Computed values

1. amorphous InGaZnO4 of low density (4.75 g/cm³), Ga atom (bonded to 4 O; 3.59 Å from the defect) at interstitial H (charge -1; as H on metal; nearest metals Ga at 1.6 Å, Ga at 3.3 Å, Zn at 3.5 Å, Zn at 3.5 Å and Ga at 3.6 Å): r²SCAN (remark: such values missed their lab check; a learned potential made the glass; usually not the lowest form at this charge; includes a lasting rearrangement of the glass) ⁷¹Ga quadrupole coupling C_Q (eQV_zz/h) -17.3 MHz, asymmetry parameter η of the electric field gradient tensor 0.79
2. amorphous indium gallium zinc oxide with an atomic ratio of In:Ga:Zn = 1:1:4, Ga atom (bonded to 4 O at 1.78 to 1.92 Å), defect-free, quenched sample 3: r²SCAN with semicore states (remark: such values missed their lab check; a learned potential made the glass) ⁷¹Ga quadrupole coupling C_Q (eQV_zz/h) -25.2 MHz
3. amorphous In-Ga mixed oxide with a molar In-to-Ga ratio of 1:1, Ga atom (bonded to 6 O at 1.88 to 2.16 Å), defect-free, quenched sample 1: HSE06 on r²SCAN geometries (remark: such values missed their lab check; a learned potential made the glass) ⁷¹Ga quadrupole coupling C_Q (eQV_zz/h) -22.0 MHz
4. amorphous indium gallium zinc oxide with an atomic ratio of In:Ga:Zn = 2:1:1, Ga atom (bonded to 5 O; to 4 O without the defect; 3.96 Å from the defect) at interstitial H (charge -1; as H on metal; nearest metals In at 1.8 Å, Zn at 1.9 Å, Zn at 1.9 Å, Zn at 2.3 Å and Ga at 3.2 Å): HSE06 on r²SCAN geometries (remark: such values missed their lab check; a learned potential made the glass; usually not the lowest form at this charge; the sign means little, as η is near 1) ⁷¹Ga quadrupole coupling C_Q (eQV_zz/h) -19.5 MHz
5. amorphous In-Ga mixed oxide with a molar In-to-Ga ratio of 3:1, Ga atom (bonded to 4 O; to 5 O without the defect; 2.22 Å from the defect) at an O vacancy (charge 0; the missing O was bonded to 2 In and 2 Ga; nearest metals Ga at 1.8 Å, In at 1.9 Å, Ga at 2.2 Å, In at 2.7 Å and Ga at 3.3 Å): r²SCAN (remark: such values missed their lab check; a learned potential made the glass; it may ionize in a larger cell) ⁷¹Ga quadrupole coupling C_Q (eQV_zz/h) 33.7 MHz, asymmetry parameter η of the electric field gradient tensor 0.77
6. amorphous indium gallium zinc oxide with an atomic ratio of In:Ga:Zn = 1:3:2, Ga atom (bonded to 4 O; 3.44 Å from the defect) at an O vacancy (charge 0; the missing O was bonded to 1 In, 1 Ga and 2 Zn; nearest metals Ga at 1.5 Å, Zn at 1.5 Å, Zn at 2.3 Å, In at 2.7 Å and Ga at 3.4 Å): HSE06 on r²SCAN geometries (remark: such values missed their lab check; a learned potential made the glass; the sign means little, as η is near 1) ⁷¹Ga quadrupole coupling C_Q (eQV_zz/h) 16.7 MHz
7. amorphous In-Ga-Zn oxide (In:Ga:Zn = 1:2:1), Ga atom (bonded to 5 O; 3.15 Å from the defect) at an O vacancy holding one H (charge -1; as H on metal; the missing O was bonded to 3 Ga; nearest metals Ga at 1.4 Å, Zn at 2.0 Å, Ga at 2.3 Å, Zn at 3.0 Å and Ga at 3.2 Å): LAK on r²SCAN geometries (remark: such values missed their lab check; a learned potential made the glass; metals trap two of the electrons, and in HSE06 such forms are almost never as stable as charge +1) ⁷¹Ga quadrupole coupling C_Q (eQV_zz/h) 26.8 MHz
8. Ga2O3 (amorphous), Ga atom (bonded to 4 O; to 5 O without the defect; 2.12 Å from the defect) at an O vacancy (charge 0; the missing O was bonded to 4 Ga; nearest metals Ga at 1.4 Å, Ga at 2.0 Å, Ga at 2.1 Å, Ga at 2.2 Å and Ga at 3.4 Å): r²SCAN (remark: such values missed their lab check; a learned potential made the glass) ⁷¹Ga quadrupole coupling C_Q (eQV_zz/h) -17.6 MHz, asymmetry parameter η of the electric field gradient tensor 0.66